DFT results

thallium magnesium trifluoride (Pm-3m) was studied in r²SCAN, where its magnetization M equals 0.00 μB/atom. Within r²SCAN, CaP3O8F (P2_1) is found to have a magnetization M of 0.00 μB/atom. Pb3BiF9 (Pm-3m) was studied in r²SCAN, where its magnetization M equals 0.00 μB/atom. AgTe3 (Im-3m) was studied in r²SCAN, where its magnetization M equals 0.00 μB/atom. Within r²SCAN, Ca2ZrNbSb2 (P-4m2) is found to have a magnetization M of 0.00 μB/atom. Within r²SCAN+rVV10, delafossite copper indium oxide (R-3m) is found to have a magnetization M of 0.00 μB/atom. Within GGA-PBE, K2EuPt2 (P-3m1) is found to have a magnetization M of 0.00 μB/atom. BaMg2Cu3 (Cmmm) was studied in r²SCAN, where its magnetization M equals 0.00 μB/atom. LaIrSi (P2_13) was studied in r²SCAN, where its magnetization M equals 0.00 μB/atom. Pt2In2Pb (P6_3/mmc) was studied in r²SCAN, where its magnetization M equals 0.00 μB/atom. mercury polonide (F-43m) was studied in r²SCAN+rVV10, where its magnetization M equals 0.00 μB/atom. La2Ni2Si (I4/mmm) was studied in r²SCAN, where its magnetization M equals 0.00 μB/atom. Within r²SCAN, TiFeRuSi (F-43m) is found to have a magnetization M of 0.00 μB/atom. LuBiCl6 (R-3) was studied in r²SCAN+rVV10, where its magnetization M equals 0.00 μB/atom. Within r²SCAN+rVV10, BaInGeH (P3m1) is found to have a magnetization M of 0.00 μB/atom. Within r²SCAN, calcium monoaluminate (P2_1/m) is found to have a magnetization M of 0.00 μB/atom. BaMgGa2C6 (R3m) was studied in r²SCAN, where its magnetization M equals 0.00 μB/atom. ordered AgGaTe1.2S0.8 (C222) was studied in r²SCAN+rVV10, where its magnetization M equals 0.00 μB/atom. ThRh2 (P63/mmc) was studied in GGA-PBE, where its magnetization M equals 0.00 μB/atom. La2GeI2 (P3m1) was studied in r²SCAN+rVV10, where its magnetization M equals 0.00 μB/atom. Within r²SCAN, MgMo6S8 (P-1) is found to have a magnetization M of 0.00 μB/atom. Pt2PbSn2 (P6_3/mmc) was studied in LDA, where its magnetization M equals 0.00 μB/atom. Within r²SCAN, Mg8Os3SiH18 (Cmmm) is found to have a magnetization M of 0.00 μB/atom. HfTi2 (P6/mmm) was studied in r²SCAN, where its magnetization M equals 0.00 μB/atom.